Simulation summary

formula, symmetry, functional, result
Ca3Cu11, Immm, r2SCAN meta-GGA, PDOS(EF) of calcium 3d orbitals per eV per atom of Ca 0.34; PDOS(EF) of copper 3d orbitals per eV per atom of Cu 0.082
PtTe2 (platinum ditelluride), #62, r2SCAN+rVV10, PDOS(EF) of platinum 5d orbitals per eV per atom of Pt 0.30; PDOS(EF) of tellurium 5s orbitals per eV per atom of Te 0.035; PDOS(EF) of tellurium 5p orbitals per eV per atom of Te 0.34
Nb-V-Ga compound NbV2Ga, #123, r2SCAN meta-GGA, PDOS(EF) of niobium 4d orbitals per eV per atom of Nb 0.49; PDOS(EF) of vanadium 3d orbitals per eV per atom of V 0.62; PDOS(EF) of gallium 4s orbitals per eV per atom of Ga 0.021; PDOS(EF) of gallium 4p orbitals per eV per atom of Ga 0.15
La-Ru-Ir-Pd compound La8RuIr2Pd, #10, r2SCAN meta-GGA, PDOS(EF) of lanthanum 5d orbitals per eV per atom of La 0.93; PDOS(EF) of lanthanum 4f orbitals per eV per atom of La 0.088; PDOS(EF) of ruthenium 4d orbitals per eV per atom of Ru 0.19; PDOS(EF) of iridium 5d orbitals per eV per atom of Ir 0.11; PDOS(EF) of palladium 4d orbitals per eV per atom of Pd 0.080
Sc4V2Ge3C3, #15, r2SCAN meta-GGA, PDOS(EF) of scandium 3d orbitals per eV per atom of Sc 0.46; PDOS(EF) of vanadium 3d orbitals per eV per atom of V 1.24; PDOS(EF) of germanium 4s orbitals per eV per atom of Ge 0.013; PDOS(EF) of germanium 4p orbitals per eV per atom of Ge 0.16; PDOS(EF) of carbon 2p orbitals per eV per atom of C 0.093
HfV2Mo, Immm, r2SCAN meta-GGA, PDOS(EF) of hafnium 5d orbitals per eV per atom of Hf 0.52; PDOS(EF) of vanadium 3d orbitals per eV per atom of V 1.27; PDOS(EF) of molybdenum 4d orbitals per eV per atom of Mo 0.48
Hf2ZrGa, P4/mmm, r2SCAN meta-GGA, PDOS(EF) of hafnium 5d orbitals per eV per atom of Hf 0.74; PDOS(EF) of zirconium 4d orbitals per eV per atom of Zr 0.87; PDOS(EF) of gallium 4s orbitals per eV per atom of Ga 0.019; PDOS(EF) of gallium 4p orbitals per eV per atom of Ga 0.23
BaRh2Ga2, I4/mmm, r2SCAN meta-GGA, PDOS(EF) of barium 5d orbitals per eV per atom of Ba 0.30; PDOS(EF) of rhodium 4d orbitals per eV per atom of Rh 0.20; PDOS(EF) of gallium 4s orbitals per eV per atom of Ga 0.047; PDOS(EF) of gallium 4p orbitals per eV per atom of Ga 0.27
Rh-Cu-Au compound RhCu6Au2, #191, r2SCAN meta-GGA, PDOS(EF) of rhodium 4d orbitals per eV per atom of Rh 0.94; PDOS(EF) of copper 3d orbitals per eV per atom of Cu 0.15; PDOS(EF) of gold 5d orbitals per eV per atom of Au 0.062
Mg3RhBi, Pmma, r2SCAN meta-GGA, PDOS(EF) of rhodium 4d orbitals per eV per atom of Rh 0.27; PDOS(EF) of bismuth 6s orbitals per eV per atom of Bi 0.027; PDOS(EF) of bismuth 6p orbitals per eV per atom of Bi 0.41
hafnium nickel arsenide Hf3Ni7As4, #12, r2SCAN meta-GGA, PDOS(EF) of hafnium 5d orbitals per eV per atom of Hf 0.44; PDOS(EF) of nickel 3d orbitals per eV per atom of Ni 0.50; PDOS(EF) of arsenic 4s orbitals per eV per atom of As 0.023; PDOS(EF) of arsenic 4p orbitals per eV per atom of As 0.17
Ra2EuTeO6, Fm-3m, r2SCAN meta-GGA, PDOS(EF) of radium 6d orbitals per eV per atom of Ra 0.003; PDOS(EF) of europium 5d orbitals per eV per atom of Eu 0.001; PDOS(EF) of europium 4f orbitals per eV per atom of Eu 1.00; PDOS(EF) of tellurium 5s orbitals per eV per atom of Te 0.001; PDOS(EF) of tellurium 5p orbitals per eV per atom of Te 0.002; PDOS(EF) of oxygen 2p orbitals per eV per atom of O 0.004
NpAsP, #129, r2SCAN meta-GGA, PDOS(EF) of neptunium 6d orbitals per eV per atom of Np 0.12; PDOS(EF) of neptunium 5f orbitals per eV per atom of Np 0.77; PDOS(EF) of arsenic 4s orbitals per eV per atom of As 0.034; PDOS(EF) of arsenic 4p orbitals per eV per atom of As 0.30; PDOS(EF) of phosphorus 3p orbitals per eV per atom of P 0.21
LaPtH5, C2/c, r2SCAN meta-GGA, PDOS(EF) of lanthanum 5d orbitals per eV per atom of La 0.23; PDOS(EF) of lanthanum 4f orbitals per eV per atom of La 0.060; PDOS(EF) of platinum 5d orbitals per eV per atom of Pt 0.17; PDOS(EF) of hydrogen 1s orbitals per eV per atom of H 0.021
manganese scandium iridium oxide MnScIrO6, #163, r2SCAN+U, PDOS(EF) of manganese 3d orbitals per eV per atom of Mn 0.34; PDOS(EF) of scandium 3d orbitals per eV per atom of Sc 0.069; PDOS(EF) of iridium 5d orbitals per eV per atom of Ir 0.63; PDOS(EF) of oxygen 2p orbitals per eV per atom of O 0.19
Zr-Cr-Mn compound ZrCrMn, #74, r2SCAN meta-GGA, PDOS(EF) of zirconium 4d orbitals per eV per atom of Zr 0.93; PDOS(EF) of chromium 3d orbitals per eV per atom of Cr 0.55; PDOS(EF) of manganese 3d orbitals per eV per atom of Mn 0.66
ErHCl, R-3m, r2SCAN+rVV10, PDOS(EF) of erbium 5d orbitals per eV per atom of Er 0.41; PDOS(EF) of hydrogen 1s orbitals per eV per atom of H 0.001; PDOS(EF) of chlorine 3p orbitals per eV per atom of Cl 0.009
half-Heusler MnAuSb, -, r2SCAN meta-GGA, PDOS(EF) of manganese 3d orbitals per eV per atom of Mn 0.29; PDOS(EF) of gold 5d orbitals per eV per atom of Au 0.087; PDOS(EF) of antimony 5s orbitals per eV per atom of Sb 0.023; PDOS(EF) of antimony 5p orbitals per eV per atom of Sb 0.36
Co-Cu compound Co4Cu, #87, r2SCAN meta-GGA, PDOS(EF) of cobalt 3d orbitals per eV per atom of Co 0.82; PDOS(EF) of copper 3d orbitals per eV per atom of Cu 0.17
Fe3Rh2Pd, P4/mmm, r2SCAN meta-GGA, PDOS(EF) of iron 3d orbitals per eV per atom of Fe 0.85; PDOS(EF) of rhodium 4d orbitals per eV per atom of Rh 0.28; PDOS(EF) of palladium 4d orbitals per eV per atom of Pd 0.25
C24H24Cl6Sb, #2, r2SCAN+rVV10, PDOS(EF) of carbon 2p orbitals per eV per atom of C 0.097; PDOS(EF) of antimony 5s orbitals per eV per atom of Sb 0.001; PDOS(EF) of antimony 5p orbitals per eV per atom of Sb 0.00; PDOS(EF) of hydrogen 1s orbitals per eV per atom of H 0.004; PDOS(EF) of chlorine 3p orbitals per eV per atom of Cl 0.001
magnesium iron rhodium boride Mg2FeRh5B2, #127, r2SCAN meta-GGA, PDOS(EF) of iron 3d orbitals per eV per atom of Fe 0.22; PDOS(EF) of rhodium 4d orbitals per eV per atom of Rh 0.31; PDOS(EF) of boron 2p orbitals per eV per atom of B 0.14
MgZrTi2C, P4/mmm, r2SCAN meta-GGA, PDOS(EF) of zirconium 4d orbitals per eV per atom of Zr 0.36; PDOS(EF) of titanium 3d orbitals per eV per atom of Ti 0.62; PDOS(EF) of carbon 2p orbitals per eV per atom of C 0.030
Ca-Pd-Pt-Ga compound Ca2PdPt4Ga3, #115, r2SCAN meta-GGA, PDOS(EF) of calcium 3d orbitals per eV per atom of Ca 0.32; PDOS(EF) of palladium 4d orbitals per eV per atom of Pd 0.48; PDOS(EF) of platinum 5d orbitals per eV per atom of Pt 0.27; PDOS(EF) of gallium 4s orbitals per eV per atom of Ga 0.12; PDOS(EF) of gallium 4p orbitals per eV per atom of Ga 0.45